Calculated properties

A Zn atom (bonded to 4 O at 1.87 to 2.04 Å) in amorphous InGaZnO4 (cooled at 3 K/ps) (defect-free, quenched sample 3) was studied in r²SCAN (remark: such values missed their lab check; a learned potential made the glass), where its quadrupole coupling C_Q of ⁶⁷Zn equals -26.3 MHz and its field-gradient asymmetry η equals 0.36.

Within r²SCAN, a Zn atom (bonded to 4 O; 3.07 Å from the defect) at an O vacancy holding one H (charge +1; as H on metal; the missing O was bonded to 1 In and 3 Zn; nearest metals Zn at 1.9 Å, Zn at 2.0 Å, In at 2.4 Å, Zn at 2.8 Å and Zn at 3.1 Å) in amorphous In-Zn oxide (In:Zn = 1:5) (remark: such values missed their lab check; a learned potential made the glass) is found to have a quadrupole coupling C_Q of ⁶⁷Zn of 19.3 MHz and a field-gradient asymmetry η of 0.42.

Within HSE06 on r2SCAN geometries, a Zn atom (bonded to 6 O at 1.95 to 2.46 Å) in amorphous In-Ga-Zn oxide (In:Ga:Zn = 2:1:2) (defect-free, quenched sample 4) (remark: such values missed their lab check; a learned potential made the glass) is found to have a quadrupole coupling C_Q of ⁶⁷Zn of -27.0 MHz.

A Zn atom (bonded to 4 O and 1 H; to 4 O without the defect; 1.90 Å from the defect) at interstitial H (charge -1; as H on metal; nearest metals Zn at 1.8 Å, Zn at 1.9 Å, In at 2.1 Å, Zn at 2.9 Å and Zn at 3.0 Å) in amorphous In-Zn oxide (In:Zn = 1:3) was studied in HSE06 on r2SCAN geometries (remark: such values missed their lab check; a learned potential made the glass; usually not the lowest form at this charge; the sign means little, as η is near 1), where its quadrupole coupling C_Q of ⁶⁷Zn equals -11.0 MHz.

Within LAK on r2SCAN geometries, a Zn atom (bonded to 4 O; 3.92 Å from the defect) at an O vacancy holding one H (charge +1; as H on metal; the missing O was bonded to 3 In and 1 Zn; nearest metals Zn at 1.7 Å, In at 2.2 Å, In at 2.5 Å, In at 2.6 Å and In at 3.4 Å) in amorphous oxide with a metal composition of In:Ga:Zn = 3:1:2 (remark: such values missed their lab check; a learned potential made the glass; includes a lasting rearrangement of the glass) is found to have a quadrupole coupling C_Q of ⁶⁷Zn of -14.5 MHz.

Within HSE06 on r2SCAN geometries, a Zn atom (bonded to 4 O at 1.90 to 2.05 Å) in non-crystalline In-Zn oxide of metal composition In:Zn = 1:2 (defect-free, melt-quenched sample 2) (remark: such values missed their lab check; a learned potential made the glass) is found to have a quadrupole coupling C_Q of ⁶⁷Zn of -21.8 MHz.

Within r²SCAN, a Zn atom (bonded to 4 O; 2.67 Å from the defect) at interstitial H (charge -1; as a hydroxyl; nearest metals Ga at 2.4 Å, Zn at 2.4 Å, Zn at 2.7 Å, Zn at 3.1 Å and Zn at 3.2 Å) in non-crystalline Ga-Zn oxide of metal composition Ga:Zn = 1:1 (remark: such values missed their lab check; a learned potential made the glass; metals trap two of the electrons, and in HSE06 such forms are almost never as stable as charge +1; includes a lasting rearrangement of the glass) is found to have a quadrupole coupling C_Q of ⁶⁷Zn of -23.4 MHz and a field-gradient asymmetry η of 0.27.

Within HSE06 on r2SCAN geometries, a Zn atom (bonded to 4 O; 2.85 Å from the defect) at an O vacancy (charge +2; the missing O was bonded to 2 In and 2 Zn; nearest metals In at 2.0 Å, Zn at 2.4 Å, In at 2.7 Å, Zn at 2.8 Å and In at 3.4 Å) in amorphous In-Ga-Zn oxide (In:Ga:Zn = 4:1:1) (remark: such values missed their lab check; a learned potential made the glass; includes a lasting rearrangement of the glass) is found to have a quadrupole coupling C_Q of ⁶⁷Zn of -31.4 MHz.

Within LAK on r2SCAN geometries, a Zn atom (bonded to 4 O and 2 H; to 4 O without the defect; 1.89 Å from the defect) at an O vacancy holding two H (charge 0; as two H on metals; the missing O was bonded to 2 In, 1 Ga and 1 Zn; nearest metals Zn at 1.9 Å, Ga at 2.1 Å, In at 2.5 Å, In at 3.1 Å and In at 3.6 Å) in amorphous In-Ga-Zn oxide (In:Ga:Zn = 3:2:1) (remark: such values missed their lab check; a learned potential made the glass) is found to have a quadrupole coupling C_Q of ⁶⁷Zn of 17.6 MHz.

Within r²SCAN, a Zn atom (bonded to 4 O at 1.88 to 2.11 Å) in amorphous oxide with a metal composition of In:Ga:Zn = 3:1:1 (defect-free, melt-quenched sample 2) (remark: such values missed their lab check; a learned potential made the glass) is found to have a quadrupole coupling C_Q of ⁶⁷Zn of 25.1 MHz and a field-gradient asymmetry η of 0.60.

A Zn atom (bonded to 4 O at 1.92 to 1.97 Å) in amorphous oxide with a metal composition of In:Ga:Zn = 1:1:4 (defect-free, melt-quenched sample 2) was studied in r²SCAN (remark: such values missed their lab check; a learned potential made the glass), where its quadrupole coupling C_Q of ⁶⁷Zn equals -14.6 MHz and its field-gradient asymmetry η equals 0.63.

A Zn atom (bonded to 5 O; 2.67 Å from the defect) at interstitial H (charge +1; as a hydroxyl; nearest metals Ga at 2.4 Å, Zn at 2.7 Å, In at 2.7 Å, Ga at 2.8 Å and In at 3.0 Å) in amorphous oxide with a metal composition of In:Ga:Zn = 1:2:1 was studied in LAK on r2SCAN geometries (remark: such values missed their lab check; a learned potential made the glass; the sign means little, as η is near 1), where its quadrupole coupling C_Q of ⁶⁷Zn equals 15.3 MHz.

Within r2SCAN with semicore states, a Zn atom (bonded to 4 O at 1.96 to 2.12 Å) in amorphous Ga-Zn oxide (Ga:Zn = 1:2) (defect-free, quenched sample 1) (remark: such values missed their lab check; a learned potential made the glass) is found to have a quadrupole coupling C_Q of ⁶⁷Zn of 5.3 MHz.

Within HSE06 on r2SCAN geometries, a Zn atom (bonded to 4 O; 3.23 Å from the defect) at interstitial H (charge -1; as a hydroxyl; nearest metals Zn at 2.4 Å, Ga at 2.4 Å, Zn at 2.6 Å, Ga at 2.9 Å and Zn at 3.2 Å) in amorphous In-Ga-Zn oxide (In:Ga:Zn = 1:3:6) (remark: such values missed their lab check; a learned potential made the glass; it may ionize in a larger cell; metals trap two of the electrons, and in HSE06 such forms are almost never as stable as charge +1) is found to have a quadrupole coupling C_Q of ⁶⁷Zn of 28.7 MHz.

Within HSE06 on r2SCAN geometries, a Zn atom (bonded to 5 O; 2.59 Å from the defect) at interstitial H (charge -1; as a hydroxyl; nearest metals Zn at 2.5 Å, Zn at 2.6 Å, In at 2.6 Å, In at 2.6 Å and In at 2.8 Å) in non-crystalline In-Zn oxide of metal composition In:Zn = 2:1 (remark: such values missed their lab check; a learned potential made the glass; it may ionize in a larger cell; metals trap two of the electrons, and in HSE06 such forms are almost never as stable as charge +1; includes a lasting rearrangement of the glass) is found to have a quadrupole coupling C_Q of ⁶⁷Zn of -3.0 MHz.

Within r²SCAN, a Zn atom (bonded to 4 O; 2.74 Å from the defect) at an O vacancy (charge 0; the missing O was bonded to 2 In and 2 Zn; nearest metals Zn at 1.7 Å, Zn at 1.8 Å, In at 2.4 Å, In at 2.7 Å and Zn at 2.7 Å) in amorphous oxide with a metal composition of In:Ga:Zn = 5:1:3 (remark: such values missed their lab check; a learned potential made the glass) is found to have a quadrupole coupling C_Q of ⁶⁷Zn of 24.5 MHz and a field-gradient asymmetry η of 0.15.